| Compound | System | Functional | Remark | d(Ga–N) [angstrom] | Surface–adsorbate Ga–Cl bond length [angstrom] |
|---|---|---|---|---|---|
| (0001) face of GaN with three quarters of its outermost gallium atoms bound to OH and the remainder to H$_2$O | surface Ga atom (bonded to 3 N, and to Cl of the adsorbate; 1.9 Å below the adsorbate-free surface's top heavy atom) beside reacted SiMe3Cl (split into C3H10OSi (with OH from the slab, with no bond to the surface) and Cl (on Ga)), surface concentration Γ = 0.95 nm⁻² | r²SCAN+rVV10 | the slab has an unscreened polarization field; the surface is metastable, as it has a lower form; other products may be lower | 1.94 | 2.20 |